Formula	Theory	Remark	Barrier height from the adsorbed reactant to the transition state [eV]
*NHN → *N$_2$ + *H over Ru(0001)	rev-vdW-DF2	this method missed its lab check	0.92
the reaction cyclo[C(C)CHCHCHCHCH]* → CHCHCHCHCHCC* on Mo(110)	RPBE//rev-vdW-DF2	-	0.78